First-principles data

Formula & Symmetry & System & Functional & Remark & Cobalt-59 electric quadrupole coupling constant eQV_zz/h [MHz] \\
\hline
hafnon (HfSiO$_{4}$) & - & Co on the Hf site, charge -3, spin 1, about C2v symmetry, nucleus: Co with 6 O at 2.15 to 2.28 Å, part of the defect and with the most spin & DD-PBE0 on HSE06 geometries & not checked against measurements & -42.7 \\
zinc-blende SiGe & F-43m & Co on Si's site, an ordered alloy, charge -1, spin 1, about Cs symmetry, nucleus: Co with 4 Ge at 2.36 to 2.41 Å, part of the defect and with the most spin & PBEsol on HSE06 geometries & not checked against measurements & 45.6 \\